Calculated properties

r2SCAN+rVV10 predicts that the reaction RuCp2 → Ru(C5H5)* + C5H5* (RuCp2 = bis(cyclopentadienyl)ruthenium) on Mo(110), with half a layer of O in threefold hollows (2×1) (1.12 nm² cell) (remark: this method missed its lab check on barriers; a higher saddle may lie on the way) has an Ea from the adsorbed state of 1.17 eV and an ETS − E(separated reactants) of 0.33 eV.